Calculated properties

Q: What does rev-vdW-DF2 give for Pt substituted for one N atom 4.8 Å below the N-terminated ε-TaN(10$\bar{1}$1) surface?
A: The height of the platinum atom over the uppermost atoms of the pristine surface is -4.83 angstrom, the Pt offset from the lattice site is 0.42 angstrom, the nearest-neighbor Pt–Ta distance is 2.31 angstrom, the nearest-neighbor Pt–N distance is 2.77 angstrom, the net Bader charge of Pt is -1.33 e and the maximum host-atom displacement is 0.64 angstrom.

Q: What does r2SCAN with a full core hole give for an O atom (neighbours In at 2.06 Å (which has 4 O), In at 2.07 Å (4 O), In at 2.17 Å (6 O); 2.48 Å from the defect) at an O vacancy (charge +2; the missing O was bonded to 3 In; nearest metals In at 2.1 Å, In at 2.2 Å, In at 2.4 Å, Ga at 3.2 Å and In at 3.3 Å) in amorphous InGaZnO4 (remark: such values missed their lab check; a learned potential made the glass)?
A: The shift in the O K-edge absorption threshold with respect to the same atom without the defect is -0.09 eV and the E$_{centroid}$(with defect) − E$_{centroid}$(without defect) for the same atom's O K-edge absorption is -0.20 eV.

Task: estimate the r2SCAN ΔSCF on r2SCAN+rVV10 geometries result for a surface O atom (bonded to H and Ti, and to B of the adsorbate; donating an H bond to O; 0.1 Å below the adsorbate-free surface's top heavy atom) beside intact adsorbed BF3 on (001)-oriented anatase TiO$_2$ after surface hydroxylation (4.7 × 10¹⁴ terminal OH groups/cm²) (coverage 0.78 per nm²) (remark: its lab check passed, but had no case like this; the real surface's full reconstruction is left out).
Answer: O 1s binding energy (referenced to the vacuum level of the adsorbate-free surface, calibrated to one measured line) 537.42 eV, E$_B$(O 1s) − E$_B$(substrate O 1s) 1.77 eV, O 1s BE shift from the substrate line (initial-state part only) 0.33 eV and O 1s XPS shift due to final-state effects, measured from the substrate's own peak 1.44 eV

Task: estimate the optB88-vdW//rev-vdW-DF2 result for Cu(acac)2 adsorbed on Al-terminated θ-CuAl2(001) precovered with 2.7 CH3CH(CH2)CH3 per nm² (1.83 nm² cell, acac: acetylacetonate) (remark: the same calculation in rev-vdW-DF2 missed its lab check on clean surfaces; the surface itself rearranges; the layer rearranges into a higher form than its reference, and a lower one may exist; it may split as it lands; the search may have missed a lower arrangement of the layer).
Answer: ΔE$_{ads}$ (negative for stable adsorption) -4.91 eV

Q: What does r2SCAN with semicore states give for an In atom (bonded to 5 O at 2.04 to 2.24 Å) in amorphous indium gallium oxide with an atomic In:Ga ratio of 2:1 (defect-free, quenched sample 3) (remark: such values missed their lab check, which had only other elements; a learned potential made the glass)?
A: The quadrupole coupling constant C_Q of ¹¹⁵In is -177 MHz.

Q: What does r2SCAN give for an O atom (bonded to 3 In and 1 Zn; 2.56 Å from the defect) at interstitial H (charge -1; as H on metal; nearest metals Zn at 1.6 Å, In at 2.1 Å, In at 2.6 Å, In at 3.0 Å and In at 3.4 Å) in amorphous In-Ga-Zn oxide (In:Ga:Zn = 2:1:2) (remark: such values missed their lab check; a learned potential made the glass; usually not the lowest form at this charge)?
A: The ¹⁷O quadrupolar coupling constant C_Q is -3.06 MHz and the electric-field-gradient (EFG) asymmetry η is 0.44.

Q: What does HSE06 on r2SCAN geometries give for an H atom (neighbours Zn at 1.71 Å (which has 3 O), Zn at 1.76 Å (4 O), Zn at 1.93 Å (4 O); nearest O at 2.40 and 2.54 Å) at interstitial H (charge -1; as H on metal; nearest metals Zn at 1.7 Å, Zn at 1.8 Å, Zn at 1.9 Å, Zn at 2.4 Å and Ga at 3.1 Å) in amorphous InGaZnO_x (In/Ga/Zn molar ratio 1/3/6) (remark: such values missed their lab check, which had only other elements; a learned potential made the glass; usually not the lowest form at this charge; includes a lasting rearrangement of the glass)?
A: The ²H quadrupole coupling constant C_Q is 0.038 MHz and the electric-field-gradient (EFG) asymmetry η is 0.89.

Q: What does binary-encounter-Bethe (BEB) theory on G0W0 levels//ωB97X-D3(BJ) give for gaseous ZnCl2(NH3) (name: amminedichlorozinc) (remark: not checked against measurements)?
A: The electron energy at which the ionization cross section peaks is 77 eV.

Task: estimate the PBEsol on HSE06 geometries result for S on O's site next to Si on Hf's site in monoclinic HfO2 [P21/c] (charge -1, spin 1/2, on the O site with 4 Hf at a mean 2.20 Å, about C1 symmetry, nucleus: O with 1 Si at 1.70 Å and 2 Hf at 2.12 to 2.13 Å, 1.7 Å from the atom with the most spin) (remark: this charge is never the stable one).
Answer: isotropic ¹⁷O hyperfine constant A$_{iso}$ -46.0 MHz, anisotropic ¹⁷O hyperfine coupling constant b (A∥ = a + 2b) -5.78 MHz, ¹⁷O quadrupolar coupling constant C$_Q$ 2.26 MHz and Voronoi spin population of the atom 0.043 electrons

Task: estimate the HSE06 result for a Hf atom (bonded to 5 O at 1.97 to 2.28 Å; 2.8 Å from the defect's centre; 0.8 Å into the amorphous SiO2 from the SiO2/HfO2 interface nearest the channel's upper face) at an O vacancy (charge 0; 0.5 Å into the amorphous SiO2 from the SiO2/HfO2 interface nearest the channel's upper face) in a stack of HfO$_2$/SiO$_2$/Si(001) (remark: one small model of the interface).
Answer: IAO partial charge on Hf in the ground state 1.70 e

Task: estimate the r2SCAN ΔSCF result for K on Sn's site next to a vacancy of O in alpha-SnO [P4/nmm] (charge +1, atom: Sn with 4 O at 2.14 to 2.50 Å, 4.4 Å from the defect) (remark: such values missed their lab check, which had only other elements).
Answer: Sn 3d core-level shift relative to the perfect crystal 0.24 eV, initial-state contribution to the Sn 3d core-level shift relative to the perfect crystal 0.26 eV and final-state contribution to the Sn 3d core-level shift relative to the perfect crystal -0.02 eV

Q: What does r2SCAN+rVV10 give for the reaction O-BMe2* + NH3 → O-BMe(NH2)* + CH4 (co-reactant's ligand exchange; following O-H* + BMe3 → O-BMe2* + CH4; the grafted B is bonded to one O of the surface) on low-cristobalite SiO$_2$(101) carrying 4.9 single (Q³) SiOH groups per 100 Å² (1.63 nm² cell)?
A: The d_B–N (newly formed bond, final state) is 1.42 angstrom and the d_H–O (newly formed bond, final state) is 0.98 angstrom.

Q: What does LAK on r2SCAN geometries give for an O atom (bonded to 2 Ga and 1 Zn; 3.69 Å from the defect) at interstitial H (charge +1; as a hydroxyl; nearest metals Ga at 2.2 Å, Ga at 2.4 Å, Zn at 2.5 Å, Zn at 2.7 Å and Zn at 2.9 Å) in amorphous Ga-Zn oxide (Ga:Zn = 1:2) (remark: such values missed their lab check; a learned potential made the glass)?
A: The ¹⁷O quadrupolar coupling constant C_Q is 4.23 MHz.

Q: What does HSE06 give for a nearest-neighbor $\mathrm{Ca_{Zr}}$–$\mathrm{V_{O}}$ pair in monoclinic zirconium oxide [P2$_1$/c] (charge +1, spin 1/2, on the O site with 3 Zr at a mean 2.09 Å, about C1 symmetry, nucleus: Zr with 7 O at 2.05 to 2.25 Å, 2.25 Å from the atom with the most spin) (remark: this charge is never the stable one; the isotropic part is numerically unsure by about 3 MHz; the isotropic part lacks core polarization)?
A: The smallest-magnitude principal value of the ⁹¹Zr hyperfine tensor is 9.14 MHz, the intermediate-magnitude principal value of the ⁹¹Zr hyperfine tensor is 9.83 MHz and the largest-magnitude principal value of the ⁹¹Zr hyperfine tensor is 10.8 MHz.

Q: What does r2SCAN-D4/SMD//B3LYP-D4 give for Si–N bond cleavage in Si(CH$_3$)(OH)$_2$-NHSiH$_3$ (SiCN cluster model) by HF with HCl in aqueous solution (3 further explicit waters, etchant at 1 mol/L, its parts already together, an alternative to the lowest path found, direct path with no adduct) (remark: this method missed its lab check; ωB97M-V's Si-N barriers are far below those from measured etch rates)?
A: The activation free energy at 25 °C (largest rise from the reactants or any earlier minimum) is 25.7 kJ mol⁻¹.

Task: estimate the r2SCAN result for a freestanding 1.4 nm (11$\bar{2}$0) film of Ni$_2$Al$_3$ [P$\bar{3}$m1] (7 atomic layers) (remark: this method missed its lab check on elements' work functions).
Answer: work function Φ 4.81 eV